Calculated properties

## [Ga(C$_5$HF$_6$O$_2$)(H$_2$O)$_4$]²⁺(aq), octahedral, singlet, ligand bound by 2 carbonyl O; ligand, in any protonation state: hexafluoroacetylacetonate
B3LYP-D4/C-PCM with 12 explicit outer waters results
mean bond length from Ga to the ligand's carbonyl O: 1.995 Å
average Ga–O$_w$ bond distance: 1.996 Å
number of solute–H···OH₂ hydrogen bonds to the outer waters: 8
n$_{HB}$ accepted from outer-shell waters: 0.00